Computed values

Compound, Symmetry, System, Theory, Remark, Energy relative to the unstrained structure [meV/atom], Average in-plane stress (σ_xx + σ_yy)/2 (tensile > 0) [GPa]
SrCa6Cd, P4/mmm, +0.8% biaxial strain in the (001) plane, PET-OMat-S (machine-learned potential), doubtful: it relaxed to a cell whose proportions differ from the given one's by over 8%, 0.190, 0.081